Task: estimate the r2SCAN shifted to the HSE06 gap result for Na2NpTaN4 in P2/m.
Answer: theoretical optical absorption onset relative to E$_{g}$ 0.32 eV, threshold energy for direct absorption of 10 per micrometer 2.35 eV, 589 nm absorption coefficient due to k-conserving transitions 0.00 per μm and ideal solar conversion efficiency of a 0.5 micron thick PV cell without phonon-assisted absorption 14.0 %

Task: estimate the r2SCAN shifted to the HSE06 gap with spin–orbit coupling result for trigonal NaLuTe$_{2}$ in P$\bar{3}$m1.
Answer: theoretical optical absorption onset relative to E$_{g}$ 1.06 eV, threshold energy for direct absorption of 10 per micrometer 2.86 eV, 589 nm absorption coefficient due to k-conserving transitions 0.00 per μm and ideal solar conversion efficiency of a 0.5 micron thick PV cell without phonon-assisted absorption 5.6 %

Q: What does r2SCAN shifted to the HSE06 gap give for BaAgScS3 in P21/m?
A: The theoretical optical absorption onset relative to E$_{g}$ is 0.82 eV, the threshold energy for direct absorption of 10 per micrometer is 3.35 eV, the 589 nm absorption coefficient due to k-conserving transitions is 0.29 per μm and the ideal solar conversion efficiency of a 0.5 micron thick PV cell without phonon-assisted absorption is 10.5 %.

Task: estimate the r2SCAN+rVV10 shifted to the HSE06 gap result for rhombohedral K$_{4}$SmHo$_{3}$Se$_{8}$ in R$\bar{3}$m (remark: 4f levels left out).
Answer: theoretical optical absorption onset relative to E$_{g}$ 0.75 eV, threshold energy for direct absorption of 10 per micrometer 3.56 eV, 589 nm absorption coefficient due to k-conserving transitions 0.00 per μm and ideal solar conversion efficiency of a 0.5 micron thick PV cell without phonon-assisted absorption 1.8 %